Simulation summary

optB86b-vdW run on MoRh4 (I4/m), (110) surface, 12.8 Å film finished: DOS within ~0.2 eV of EF = 1.231 states/eV per atom
hybrid DFT (HSE06) run on InGa4Al (C2/m), (100) surface, 10.2 Å film finished: electron work function = 4.1 eV
DFT (r2SCAN) run on Ga4Te2SeS, neutral Ga vacancy (site 7 of 8) in a sheet, 32-atom cell (remark: doubtful) finished: net μ_spin per cell = 0.333 μ_B, largest local magnetic moment (spin contribution) = 0.079 μ_B
EAM (force field) run on Pt5Cu4 (I4/mmm), (110) surface, 11.4 Å film finished: surface energy γ = 2.6 J/m2